DFT results

With r²SCAN+rVV10, we obtain for NbCl5 on the bare iridium (111) surface (coverage 0.98 per nm², intact) a shortest Nb_ads–Ir_surf bond distance of 2.48 Å, a shortest Cl_ads–Ir_surf bond distance of 2.39 Å and a largest adsorption-induced change in Nb-Cl bond length of 0.309 Å.